Calculated properties

## B2 TiPt (space group Pm-3m)
LAK results
remark: doubtful: it includes the strain energy of another functional's geometry
ΔHf: -0.83 eV per atom

## HfPtVS6 (space group P312)
r2SCAN+rVV10 results
remark: doubtful: it includes the strain energy of another functional's geometry
ΔHf: -1.08 eV per atom

## Ni3P2 (space group P-4m2)
MS0 results
remark: doubtful: it includes the strain energy of another functional's geometry
ΔHf: -0.27 eV per atom

## Pb3In4O9 (space group R32)
r²SCAN results
ΔHf: -1.50 eV per atom

## C10H6In2F4N4 (space group C2/m)
PBEsol+D3 results
remark: doubtful: it includes the strain energy of another functional's geometry
ΔHf: -0.25 eV per atom

## AgNi8CuSn2 (space group P3m1)
AM05 results
remark: doubtful: it includes the strain energy of another functional's geometry
ΔHf: -0.01 eV per atom

## Mg5Sc3 (space group Cmmm)
LDA results
remark: doubtful: it includes the strain energy of another functional's geometry
ΔHf: -0.02 eV per atom

## V3Si4Ge2 (space group C2)
r²SCAN results
ΔHf: -0.32 eV per atom

## Zr3FeSe6 (space group R-3)
N12 results
remark: doubtful
ΔHf: -1.10 eV per atom

## Sc4AsTeSeS (space group Imma), Imma order with 50% unlike pairs
PBEsol results
ΔHf: -1.59 eV per atom

## NbSn2SSe5 (space group P3m1)
LDA results
remark: doubtful: it includes the strain energy of another functional's geometry
ΔHf: -0.52 eV per atom

## MgPd3Cu2 (space group P-3m1)
HSE06 results
remark: doubtful: it includes the strain energy of another functional's geometry
ΔHf: -0.51 eV per atom